## AgMnO$_2$ (space group C2/m, #12), (100) in-plane biaxial strain of +2%
HSE06 results
remark: not the ground state
lowest optical phonon at the zone centre (negative if imaginary): 85.64 cm⁻¹

## AgAl4 (space group R-3m), +2% uniaxial strain along [11-20]
PET-OMAD-S (machine-learned potential) results
lowest optical phonon at the zone centre (negative if imaginary): 74.60 cm⁻¹

## CdMg3ZnS2Te3 (space group Cm)
r²SCAN results
lowest optical phonon at the zone centre (negative if imaginary): 46.15 cm⁻¹
mean electronic relative permittivity: 5.418
long-wavelength refractive index (mean over directions): 2.328

## Cr$_3$MoNb$_2$ (space group R-3m, #166), +1% equibiaxial strain in (0001), other strain components zero
r²SCAN results
lowest optical phonon at the zone centre (negative if imaginary): 155.5 cm⁻¹